We ran r2SCAN on LaMg₄Cu₂ (P4₂/mnm) and found that its formation energy from the elements is -0.11 eV atom⁻¹.
We ran r2SCAN, quasi-harmonic to first order on TaGe2 (P6222) and found that its direction-averaged linear expansion coefficient α_L(300 K) computed with the r2SCAN functional is 9.3 ppm/°C, its r²SCAN mean coefficient of linear thermal expansion (CLTE) between 300 and 1000 K is 9.7 ppm/°C, its thermodynamic Gruneisen parameter γ_th at room temperature from the r2SCAN meta-GGA is 1.81 and its constant-volume thermal pressure coefficient at room temperature from the r2SCAN functional is 4.45 MPa/K.